Within DFT (r2SCAN), Cd substituting for Ag in CsAgTeS3 [P21/c] (1 in 4) is found to have a lattice constant a of 7.843 Å, a lattice constant b of 11.05 Å, a lattice constant c of 8.793 Å, a mean distance from the doped site to its 4 nearest neighbours of 2.559 Å and a change in volume per atom of 0.311 %.
Within HISS, tetragonal ordered BeSn0.5Si0.5P2 [I-4, No. 82] is found to have a computed smallest direct gap of 2.211 eV.
A sheet of TiSn3S3Se5 [Pm] (1 layer) was studied in HSEsol+SOC (remark: doubtful), where its ionization energy equals 6.5 eV.
Boron substituting for germanium (B(Ge)) (site 2 of 4) in orthorhombic SnGe5 [C222_1, No. 20] (site fraction 1/20) was studied in hybrid DFT (HSE06) (remark: doubtful: it includes the strain energy of another functional's geometry), where its substitution energy equals 1.2 eV.
Within optPBE-vdW, a (100)-oriented surface of tetragonal ZrPt2Si2 [P4/nmm, No. 129] (film thickness 7.8 Å) (remark: doubtful: it includes the strain energy of another functional's geometry) is found to have a surface energy of 1.6 J/m².
Within MACE-MPA-0 (machine-learned potential), a neutral Mg-on-Hf antisite in MgHfAl2 [P4/mmm] (32-atom cell, from the pure elements) is found to have a formation energy of 1.4 eV.
Te substituting for Cu in T′-La2CuO4 [I4/mmm] (1 in 5) was studied in HSE03 (remark: doubtful: the average over energy may be far from the value at the Fermi level itself, and can even change the other way), where its density of states within about 0.4 eV of the Fermi level equals 0.099 states/eV per atom.
A (11-20)-oriented surface of rhombohedral Nb2VWC3 [R3m, No. 160] (film thickness 4.6 Å) was studied in r2SCAN+SOC (remark: doubtful: it includes the strain energy of another functional's geometry), where its surface energy equals 3.0 J/m².
Within PBEsol+DMFT, an isolated sheet of trigonal Li2PdI6 [P-31m, No. 162] (1L nanosheet) is found to have a largest lasting moment of a d shell in the paramagnet of 0.000 μB and a largest instantaneous moment of a d shell of 0.873 μB.
Within hybrid DFT (HSE06), a (110) slab of Ti2CO (around 8 Å in thickness) is found to have a density of states within about 0.2 eV of the Fermi level of 0.229 states/eV per atom.
Within GFN1-xTB (tight binding), 2H-niobium disulfide (remark: doubtful: it relaxed to a cell whose proportions differ from the given one's by over 8%) is found to have a density of states within about 0.4 eV of the Fermi level of 1.018 states/eV per atom.
A neutral Se vacancy (site 2 of 6) in ScSb3Se6 [P1] (30-atom cell, from the pure elements) was studied in rVV10, where its formation energy equals 1.8 eV.